Simulation summary

Q: What does r2SCAN give for an O atom (bonded to 4 In; 2.74 Å from the defect) at an O vacancy with one H 4.1 Å away (charge -1; as H on metal; the missing O was bonded to 3 In and 1 Ga; the metals nearest to the vacant site are In at 1.6 Å, In at 1.7 Å, In at 2.5 Å, In at 3.3 Å and In at 3.4 Å) in a-In–Ga–Zn–O with cation ratio In:Ga:Zn = 4:1:1 (remark: such values missed their lab check; a learned potential made the glass; it may ionize in a larger cell; metals trap two of the electrons, and in HSE06 such forms are almost never as stable as charge +1)?
A: The NQCC C_Q for ¹⁷O is -2.94 MHz and the electric field gradient asymmetry parameter is 0.68.

Task: estimate the HSE06 on r2SCAN geometries result for an O atom (bonded to 3 Ga; 2.79 Å from the defect) at interstitial H (charge -1; as H on metal; nearest metals Ga at 1.5 Å, Zn at 2.2 Å, Ga at 2.7 Å, Ga at 3.2 Å and Zn at 3.7 Å) in amorphous Ga-Zn oxide (Ga:Zn = 2:1) (remark: such values missed their lab check; a learned potential made the glass; usually not the lowest form at this charge).
Answer: NQCC C_Q for ¹⁷O 5.67 MHz

Q: What does HSE06 on r2SCAN geometries give for an O atom (bonded to 2 Ga and 1 Zn; 3.09 Å from the defect) at an O vacancy (charge +2; the missing O was bonded to 1 In and 2 Ga; nearest metals Ga at 2.0 Å, In at 2.0 Å, Ga at 3.0 Å, Ga at 3.1 Å and Ga at 3.5 Å) in amorphous In-Ga-Zn oxide (In:Ga:Zn = 2:3:1) (remark: such values missed their lab check; a learned potential made the glass)?
A: The NQCC C_Q for ¹⁷O is 5.59 MHz.

Task: estimate the LAK on r2SCAN geometries result for an O atom (bonded to 2 In and 2 Zn at 1.87 to 2.26 Å) in amorphous In-Zn oxide (In:Zn = 2:1) (defect-free, quenched sample 6) (remark: such values missed their lab check; a learned potential made the glass).
Answer: NQCC C_Q for ¹⁷O -2.26 MHz

Task: estimate the r2SCAN result for an O atom (bonded to 3 In and 1 Zn; 3.99 Å from the defect) at an O vacancy with one H 2.4 Å away (charge -1; as H on metal; the missing O was bonded to 2 Ga and 1 Zn; the metals nearest to the vacant site are Zn at 1.4 Å, Ga at 1.4 Å, Ga at 2.0 Å, Zn at 3.4 Å and Zn at 3.7 Å) in a-InGaZnO₄ (cooling rate 3 K/ps) (remark: such values missed their lab check; a learned potential made the glass; it may ionize in a larger cell; metals trap two of the electrons, and in HSE06 such forms are almost never as stable as charge +1).
Answer: NQCC C_Q for ¹⁷O 1.89 MHz and electric field gradient asymmetry parameter 0.52

Q: What does r2SCAN with semicore states give for an O atom (bonded to 1 In, 2 Ga and 1 Zn at 1.83 to 2.33 Å) in amorphous In-Ga-Zn oxide (In:Ga:Zn = 1:3:2) (defect-free, quenched sample 8) (remark: such values missed their lab check; a learned potential made the glass)?
A: The NQCC C_Q for ¹⁷O is 2.12 MHz.

Q: What does LAK on r2SCAN geometries give for an O atom (bonded to 3 In; to 4 In without the defect; 3.64 Å from the defect) at an O vacancy holding two H (charge 0; as two H on metals; the missing O was bonded to 2 In and 1 Ga; nearest metals In at 1.8 Å, Ga at 2.0 Å, In at 2.9 Å, Zn at 3.1 Å and In at 3.3 Å) in amorphous In-Ga-Zn oxide (In:Ga:Zn = 3:1:1) (remark: such values missed their lab check; a learned potential made the glass; includes a lasting rearrangement of the glass)?
A: The NQCC C_Q for ¹⁷O is 3.25 MHz.

Q: What does LAK on r2SCAN geometries give for an O atom (bonded to 2 Ga and 1 Zn at 1.84 to 1.94 Å) in non-crystalline Ga-Zn oxide of metal composition Ga:Zn = 1:2 (undefected host, quenched structure no. 7) (remark: such values missed their lab check; a learned potential made the glass)?
A: The NQCC C_Q for ¹⁷O is 4.58 MHz.

Q: What does LAK on r2SCAN geometries give for an O atom (bonded to 2 In and 2 Ga at 1.94 to 2.31 Å) in a-In–Ga–Zn–O with cation ratio In:Ga:Zn = 1:4:1 (undefected host, quenched structure no. 7) (remark: such values missed their lab check; a learned potential made the glass)?
A: The NQCC C_Q for ¹⁷O is 1.33 MHz.

Q: What does HSE06 on r2SCAN geometries give for an O atom (bonded to 2 In and 2 Zn; 3.65 Å from the defect) at interstitial H (charge +1; as a hydroxyl; nearest metals Zn at 2.5 Å, Zn at 2.5 Å, In at 2.6 Å, Zn at 2.9 Å and Zn at 2.9 Å) in amorphous In-Zn oxide (In:Zn = 1:1) (remark: such values missed their lab check; a learned potential made the glass; the sign means little, as η is near 1)?
A: The NQCC C_Q for ¹⁷O is 2.72 MHz.

Q: What does LAK on r2SCAN geometries give for an O atom (bonded to 2 In and 2 Zn; to 2 In and 1 Zn without the defect; 3.27 Å from the defect) at interstitial H (charge -1; as a hydroxyl; nearest metals Zn at 2.6 Å, Zn at 2.7 Å, In at 2.7 Å, Ga at 3.0 Å and Zn at 3.2 Å) in a-In–Ga–Zn–O with cation ratio In:Ga:Zn = 2:1:2 (remark: such values missed their lab check; a learned potential made the glass; it may ionize in a larger cell; metals trap two of the electrons, and in HSE06 such forms are almost never as stable as charge +1; includes a lasting rearrangement of the glass)?
A: The NQCC C_Q for ¹⁷O is 2.33 MHz.

Task: estimate the r2SCAN with semicore states result for an O atom (bonded to 1 In, 1 Ga and 1 Zn at 1.82 to 2.10 Å) in a-In–Ga–Zn–O with cation ratio In:Ga:Zn = 1:1:4 (undefected host, quenched structure no. 6) (remark: such values missed their lab check; a learned potential made the glass).
Answer: NQCC C_Q for ¹⁷O 5.64 MHz

Task: estimate the r2SCAN with semicore states result for an O atom (bonded to 1 In and 2 Ga at 1.84 to 2.12 Å) in non-crystalline In-Ga oxide of metal composition In:Ga = 1:5 (undefected host, quenched structure no. 8) (remark: such values missed their lab check; a learned potential made the glass).
Answer: NQCC C_Q for ¹⁷O 5.01 MHz

Task: estimate the LAK on r2SCAN geometries result for an O atom (bonded to 2 In and 1 Ga; 2.69 Å from the defect) at an O vacancy holding one H (charge -1; as H on metal; the missing O was bonded to 2 In and 2 Ga; nearest metals Ga at 1.9 Å, In at 2.1 Å, In at 2.2 Å, Ga at 2.3 Å and Ga at 3.6 Å) in non-crystalline In-Ga oxide of metal composition In:Ga = 1:1 (remark: such values missed their lab check; a learned potential made the glass; metals trap two of the electrons, and in HSE06 such forms are almost never as stable as charge +1; the sign means little, as η is near 1).
Answer: NQCC C_Q for ¹⁷O 3.35 MHz

Task: estimate the HSE06 on r2SCAN geometries result for an O atom (bonded to 4 Ga; to 3 Ga without the defect; 3.19 Å from the defect) at an O vacancy (charge 0; the missing O was bonded to 2 Ga; nearest metals Ga at 1.6 Å, Ga at 1.7 Å, Ga at 2.6 Å, In at 3.3 Å and In at 3.5 Å) in non-crystalline In-Ga oxide of metal composition In:Ga = 1:2 (remark: such values missed their lab check; a learned potential made the glass).
Answer: NQCC C_Q for ¹⁷O -4.10 MHz

Q: What does LAK on r2SCAN geometries give for an O atom (bonded to 2 In and 1 Zn; 3.92 Å from the defect) at an O vacancy (charge +2; the missing O was bonded to 3 In and 1 Zn; nearest metals In at 2.2 Å, Zn at 2.2 Å, In at 2.5 Å, In at 2.5 Å and Zn at 3.2 Å) in non-crystalline In-Zn oxide of metal composition In:Zn = 1:2 (remark: such values missed their lab check; a learned potential made the glass; includes a lasting rearrangement of the glass)?
A: The NQCC C_Q for ¹⁷O is 4.25 MHz.

Q: What does r2SCAN give for an O atom (bonded to 3 Ga; 3.49 Å from the defect) at interstitial H (charge -1; as a hydroxyl; nearest metals Ga at 2.3 Å, Ga at 2.4 Å, Ga at 2.4 Å, Zn at 2.7 Å and Ga at 3.1 Å) in non-crystalline Ga-Zn oxide of metal composition Ga:Zn = 5:1 (remark: such values missed their lab check; a learned potential made the glass; metals trap two of the electrons; includes a lasting rearrangement of the glass)?
A: The NQCC C_Q for ¹⁷O is 5.36 MHz and the electric field gradient asymmetry parameter is 0.49.

Task: estimate the LAK on r2SCAN geometries result for an O atom (bonded to 1 In and 3 Zn; 3.84 Å from the defect) (the higher in coupling of 2 such) at an O vacancy (charge +2; the missing O was bonded to 4 Zn; nearest metals Zn at 2.2 Å, Zn at 2.4 Å, Zn at 2.5 Å, Zn at 2.8 Å and Zn at 3.5 Å) in amorphous In-Zn oxide (In:Zn = 1:3) (remark: such values missed their lab check; a learned potential made the glass; the sign means little, as η is near 1).
Answer: NQCC C_Q for ¹⁷O -2.24 MHz

Task: estimate the LAK on r2SCAN geometries result for an O atom (bonded to 1 Ga and 2 Zn; 2.60 Å from the defect) at an O vacancy holding one H (charge -1; as H on metal; the missing O was bonded to 2 Ga and 2 Zn; nearest metals Zn at 1.8 Å, Zn at 2.2 Å, Ga at 2.7 Å, Ga at 3.1 Å and Ga at 3.4 Å) in amorphous In-Ga-Zn oxide (In:Ga:Zn = 1:3:6) (remark: such values missed their lab check; a learned potential made the glass; it may ionize in a larger cell; metals trap two of the electrons, and in HSE06 such forms are almost never as stable as charge +1).
Answer: NQCC C_Q for ¹⁷O 4.04 MHz

Q: What does LAK on r2SCAN geometries give for an O atom (bonded to 4 In and 1 Ga at 2.22 to 2.39 Å) in amorphous In-Ga oxide (In:Ga = 2:1) (defect-free, quenched sample 7) (remark: such values missed their lab check; a learned potential made the glass)?
A: The NQCC C_Q for ¹⁷O is 1.98 MHz.

Task: estimate the HSE06 on r2SCAN geometries result for an O atom (bonded to 3 In and 1 Zn; 3.13 Å from the defect) at an O vacancy (charge +2; the missing O was bonded to 4 In; nearest metals In at 2.0 Å, In at 2.2 Å, In at 2.3 Å, In at 2.3 Å and Ga at 3.4 Å) in a-In–Ga–Zn–O with cation ratio In:Ga:Zn = 10:1:1 (remark: such values missed their lab check; a learned potential made the glass).
Answer: NQCC C_Q for ¹⁷O -1.58 MHz

Q: What does r2SCAN give for an O atom (neighbours Zn at 1.94 Å (which has 4 O), Zn at 1.95 Å (4 O), In at 2.11 Å (5 O); 3.9 Å from the defect) at an O vacancy (charge 0; the missing O was bonded to 1 In and 3 Zn; nearest metals Zn at 1.6 Å, Zn at 2.1 Å, Zn at 2.3 Å, In at 2.6 Å and Zn at 3.3 Å) in amorphous In-Zn oxide (In:Zn = 1:5) (remark: such values missed their lab check; a learned potential made the glass)?
A: The NQCC C_Q for ¹⁷O is -3.71 MHz and the electric field gradient asymmetry parameter is 0.74.

Task: estimate the HSE06 on r2SCAN geometries result for an O atom (bonded to 1 In and 3 Zn; 3.23 Å from the defect) at interstitial H (charge +1; as a hydroxyl; nearest metals Zn at 2.4 Å, In at 2.7 Å, In at 2.8 Å, In at 3.0 Å and In at 3.5 Å) in non-crystalline In-Zn oxide of metal composition In:Zn = 5:1 (remark: such values missed their lab check; a learned potential made the glass).
Answer: NQCC C_Q for ¹⁷O -2.38 MHz

Q: What does LAK on r2SCAN geometries give for an O atom (bonded to 2 In and 1 Zn at 1.87 to 2.15 Å) in a-In–Ga–Zn–O with cation ratio In:Ga:Zn = 1:1:2 (undefected host, quenched structure no. 7) (remark: such values missed their lab check; a learned potential made the glass)?
A: The NQCC C_Q for ¹⁷O is 3.74 MHz.